Computed values

compound & system & method & binding energy Eb of the rhodium 3d5/2 level with respect to the Fermi energy after calibration to one experimental line [eV] & Rh 3d5/2 CLS relative to the substrate component [eV] \\
\hline
uncovered (111) face of rhodium & surface Rh atom (bonded to 9 Rh, and to N of the adsorbate; 0.1 Å above the adsorbate-free surface's top heavy atom; one of 3 alike) beside adsorbed atomic N, surface coverage 1.01 nm⁻² & RPBE ΔSCF on r²SCAN+rVV10 geometries & 307.27 & 0.05 \\